Computed values

scalar-relativistic MP2 gives an isolated Ga⁰–Tc⁰ atom pair (lowest electronic state found, relative to the separate atoms) (remark: not checked against measurements) a two-body interaction energy at 0.7 Å separation of 603.9 eV, a two-body interaction energy at 0.8 Å separation of 358.7 eV, a two-body interaction energy at 0.9 Å separation of 222.7 eV, a two-body interaction energy at 1 Å separation of 140.8 eV, a two-body interaction energy at 1.1 Å separation of 89.52 eV and a two-body interaction energy at 1.2 Å separation of 57.20 eV.

scalar-relativistic Hartree-Fock predicts that an isolated Sc⁰–Re⁰ atom pair (lowest electronic state found, relative to the separate atoms) (remark: not checked against measurements) has a two-body interaction energy at 0.3 Å separation of 8897.8 eV, a two-body interaction energy at 0.35 Å separation of 5947.0 eV, a two-body interaction energy at 0.4 Å separation of 4075.8 eV, a two-body interaction energy at 0.45 Å separation of 2852.8 eV, a two-body interaction energy at 0.5 Å separation of 2048.5 eV and a two-body interaction energy at 0.6 Å separation of 1128.9 eV.

scalar-relativistic MP2 gives an isolated H⁰–Pd⁰ atom pair (lowest electronic state found, relative to the separate atoms) (remark: not checked against measurements) a two-body interaction energy at 0.25 Å separation of 603.0 eV, a two-body interaction energy at 0.3 Å separation of 413.0 eV, a two-body interaction energy at 0.35 Å separation of 289.2 eV, a two-body interaction energy at 0.4 Å separation of 204.7 eV, a two-body interaction energy at 0.45 Å separation of 146.1 eV and a two-body interaction energy at 0.5 Å separation of 105.2 eV.

scalar-relativistic ωB97M-V predicts that an isolated N⁰–Sr⁰ atom pair (lowest electronic state found, relative to the separate atoms) (remark: not checked against measurements) has a two-body interaction energy at 1.6 Å separation of 0.825 eV, a two-body interaction energy at 1.8 Å separation of -0.762 eV and a two-body interaction energy at 2 Å separation of -1.029 eV.

scalar-relativistic r2SCAN gives an isolated Al⁰–Pd⁰ atom pair (lowest electronic state found, relative to the separate atoms) (remark: not checked against measurements) a two-body interaction energy at 0.5 Å separation of 1132.4 eV, a two-body interaction energy at 0.6 Å separation of 644.9 eV, a two-body interaction energy at 0.7 Å separation of 390.1 eV, a two-body interaction energy at 0.8 Å separation of 244.6 eV, a two-body interaction energy at 0.9 Å separation of 154.9 eV and a two-body interaction energy at 1 Å separation of 96.75 eV.

scalar-relativistic LDA gives an isolated He⁰–Ta⁰ atom pair (lowest electronic state found, relative to the separate atoms) (remark: not checked against measurements; lacks spin-orbit coupling, which matters here) a two-body interaction energy at 3.25 Å separation of -0.008 eV.

scalar-relativistic PBE0 predicts that an isolated Mn⁰–Bi⁰ atom pair (lowest electronic state found, relative to the separate atoms) (remark: not checked against measurements) has a two-body interaction energy at 0.35 Å separation of 7505.3 eV, a two-body interaction energy at 0.4 Å separation of 5132.1 eV, a two-body interaction energy at 0.45 Å separation of 3636.9 eV, a two-body interaction energy at 0.5 Å separation of 2641.5 eV, a two-body interaction energy at 0.6 Å separation of 1433.0 eV and a two-body interaction energy at 0.7 Å separation of 810.0 eV.

scalar-relativistic r2SCAN predicts that an isolated Nb⁰–Bi⁰ atom pair (lowest electronic state found, relative to the separate atoms) (remark: not checked against measurements) has a two-body interaction energy at 0.9 Å separation of 471.0 eV and a two-body interaction energy at 1 Å separation of 301.0 eV.